Simulation summary

Compound; Symmetry; System; Theory; Result
rhombohedral PbSnS2; R-3m; -; PET-OMat-S (machine-learned potential); lowest optical phonon at the zone centre (negative if imaginary) -26.19 cm⁻¹
trigonal KInSe2; P-3m1; -; DFT-r2SCAN; "lowest optical phonon at the zone centre (negative if imaginary) 87.35 cm⁻¹; mean electronic relative permittivity 5.965; long-wavelength refractive index (mean over directions) 2.442"
trigonal LaAu2InO4; P-3m1; -; DFT-HSE06; lowest optical phonon at the zone centre (negative if imaginary) 27.84 cm⁻¹
monoclinic Ca2N2F; C2/c; +1% biaxial strain in the (001) plane; DFT-PBEsol; lowest optical phonon at the zone centre (negative if imaginary) 138.3 cm⁻¹
rhombohedral HfZrWC2; R3m; -; SevenNet-0 (machine-learned potential); lowest optical phonon at the zone centre (negative if imaginary) 86.28 cm⁻¹
rhombohedral YMg2SbO6; R3; -; DFT-PBEsol; "lowest optical phonon at the zone centre (negative if imaginary) 171.2 cm⁻¹; mean electronic relative permittivity 3.874; long-wavelength refractive index (mean over directions) 1.968; birefringence (extraordinary less ordinary index) -0.028"
monoclinic zirconium(IV) molybdate; C2/m; +2.25% shear strain between [100] and [010]; PET-OMat-S+D3(BJ) (machine-learned potential); lowest optical phonon at the zone centre (negative if imaginary) 69.00 cm⁻¹
Ti3MoSi2; P-3m1; -; DFT-PBEsol; "lowest optical phonon at the zone centre (negative if imaginary) 145.6 cm⁻¹; resistivity from phonons at 300 K (in the basal plane) 73.92 μΩ cm; resistivity from phonons at 300 K (along c) 47.94 μΩ cm; electron-phonon coupling constant λ 0.644; electrons' mean free path at 300 K 2.348 nm"
Mg3IrAu2; P4/mmm; -; vdW-DF-cx; lowest optical phonon at the zone centre (negative if imaginary) 70.56 cm⁻¹
stannite CZGeS; I-42m; -; DFT-PBEsol; lowest optical phonon at the zone centre (negative if imaginary) 80.13 cm⁻¹
tetragonal tungsten digermanide; I4/mmm; -1% biaxial strain in the (001) plane; DFT-r2SCAN; lowest optical phonon at the zone centre (negative if imaginary) 177.1 cm⁻¹
Ta3AlC2 MAX phase; -; +1.5% uniaxial strain along [1-100]; DFT-r2SCAN; lowest optical phonon at the zone centre (negative if imaginary) 49.87 cm⁻¹
Y2ScSi6; P6/mmm; -; PET-OMAD-S (machine-learned potential); lowest optical phonon at the zone centre (negative if imaginary) -61.08 cm⁻¹
rhombohedral MgTl2S4; R-3m; on the lattice of MgTl2Se4; rVV10; lowest optical phonon at the zone centre (negative if imaginary) 18.52 cm⁻¹
B2Al4P5As; P3m1; +1.5% biaxial strain in the (0001) plane, other dimensions held; DFT-HSE06; lowest optical phonon at the zone centre (negative if imaginary) 63.67 cm⁻¹
monoclinic Hf2PtSe3STe2; Cm; +1% biaxial strain in the (001) plane; r²SCAN+D3(BJ); lowest optical phonon at the zone centre (negative if imaginary) 47.95 cm⁻¹